According to optB88-vdW//rev-vdW-DF2, N$_{2}$/Rh(111) (remark: the same calculation in rev-vdW-DF2 missed its lab check on binding energies) has a harmonic free energy of adsorption at 10 Pa (200 °C) of 0.47 eV, a harmonic free energy of adsorption at 10 Pa (300 °C) of 0.69 eV and a harmonic free energy of adsorption at 10 Pa (400 °C) of 0.90 eV.
At the r2SCAN+rVV10//rev-vdW-DF2 level, bromine adatom at the silicon-terminated (112) face of tetragonal WSi$_{2}$ (remark: the same calculation in rev-vdW-DF2 missed its lab check on binding energies) shows a harmonic free energy of adsorption at 10 Pa (200 °C) of -2.44 eV, a harmonic free energy of adsorption at 10 Pa (300 °C) of -2.24 eV and a harmonic free energy of adsorption at 10 Pa (400 °C) of -2.04 eV.
At the optB88-vdW//rev-vdW-DF2 level, RuCl3 adsorbed on Al-terminated RuAl(100) (remark: the same calculation in rev-vdW-DF2 missed its lab check on binding energies; a bond is so stretched that an adsorbate may be little more than its pieces; some starts fell apart, so it may be short-lived) shows a harmonic free energy of adsorption at 10 Pa (200 °C) of -4.56 eV, a harmonic free energy of adsorption at 10 Pa (300 °C) of -4.27 eV and a harmonic free energy of adsorption at 10 Pa (400 °C) of -3.99 eV.
At the RPBE//rev-vdW-DF2 level, CH$_{3}$CN/Mo(110) (remark: the same calculation in rev-vdW-DF2 missed its lab check on binding energies) shows a harmonic free energy of adsorption at 10 Pa (200 °C) of -0.97 eV, a harmonic free energy of adsorption at 10 Pa (300 °C) of -0.70 eV and a harmonic free energy of adsorption at 10 Pa (400 °C) of -0.44 eV.